[PBE] rhombohedral N2 Si1 Zn1 in R3m, #160, (11-20) facet, 9.2 Å thick film: surface energy = 0.9 J/m²
[vdW-DF-cx] A-La2O3, (001) facet, 12.1 Å thick film (remark: doubtful: it includes the strain energy of another functional's geometry): surface energy = 1.0 J/m²
[MACE-MPA-0 (machine-learned potential)] Ge2N2O in Cmc21, (110) surface, 19.7 Å film: surface energy = 1.2 J/m²
[PBE+D3(BJ)] rhombohedral As1 Ga2 N1 in R3m, #160, (11-20) facet, 7.2 Å thick film (remark: doubtful: it includes the strain energy of another functional's geometry): surface energy = 0.4 J/m²
[PBE+D3] β-Ga2O3 in C2/m, (100) surface, 17.9 Å film (remark: doubtful: it includes the strain energy of another functional's geometry): surface energy = 0.7 J/m²
[PBE] GaPO4 in I-4, (100) surface, 9.9 Å film (remark: doubtful: it includes the strain energy of another functional's geometry): surface energy = 0.8 J/m²
[PBEsol] orthorhombic C1 Hf1 N2 Ti2 in Imm2, #44, (010) facet, 8.7 Å thick film: surface energy = 1.6 J/m²
[PBEsol] AuCuSn2 in P-3m1, (10-10) surface, 3.7 Å film: surface energy = 0.7 J/m²
[rev-vdW-DF2] B1 MgO, (110) facet, 7.4 Å thick film: surface energy = 2.6 J/m² [measured: MgO (Fm-3m): mean surface energy 1 J/m² (298 K)]
[PBE] monoclinic Ge2 N4 Si1 in P2_1/m, #11, (010) facet, 4.6 Å thick film (remark: doubtful: it includes the strain energy of another functional's geometry): surface energy = 2.3 J/m²
[PBE] osbornite (TiN), (110) facet, 5.9 Å thick film (remark: doubtful: it includes the strain energy of another functional's geometry): surface energy = 2.7 J/m²
[PBE] tetragonal Cs1 Li1 O4 Te1 in I-4, #82, (100) facet, 9.1 Å thick film: surface energy = 0.2 J/m²
[PBEsol] tetragonal Co2 Si2 Zr1 in I4/mmm, #139, (100) facet, 3.7 Å thick film: surface energy = 2.7 J/m²
[r2SCAN+D3(BJ)] LuGaO3 in R3c, (11-20) surface, 5.4 Å film (remark: doubtful: it includes the strain energy of another functional's geometry): surface energy = 1.5 J/m²
[PBEsol] LiCrPBr in P3m1, (11-20) surface, 5.3 Å film: surface energy = 0.8 J/m²
[PBE] rhombohedral As1 Cd2 Cl1 in R3m, #160, (11-20) facet, 8.8 Å thick film (remark: doubtful: it includes the strain energy of another functional's geometry): surface energy = 0.1 J/m²